First-principles data

AuLi2P (P63/mmc), (0001)-oriented surface, film thickness 3.9 Å by PBE → work function Φ 1.50 eV
CoRuGeSi (P21), (100)-oriented surface, film thickness 9.2 Å by r²SCAN (remark: doubtful) → work function Φ 4.36 eV
Zr3CN2 (I4/mmm), (001)-oriented surface, film thickness 6.9 Å by PBE → work function Φ 2.30 eV
SbRhS4, Bi-for-S substitution (next to 3 Rh) in a sheet, doped with 6.25% bismuth by PBEsol (remark: doubtful) → work function Φ 5.46 eV
CuCo (P63/mmc), (10-10)-oriented surface, film thickness 8.5 Å by PBEsol → work function Φ 4.90 eV
NiIrGe2 (Pmn21), (100)-oriented surface, film thickness 5.4 Å by PBEsol → work function Φ 4.75 eV
ZrSi2 (Cmcm), (001)-oriented surface, film thickness 9.1 Å by PBEsol → work function Φ 4.39 eV; vs experiment: ZrSi2 (Cmcm): work function 3.9 eV
Sn2TaS5Se (Cm), two-dimensional crystal, 1 ML by r2SCAN+rVV10 (remark: doubtful) → work function Φ 5.85 eV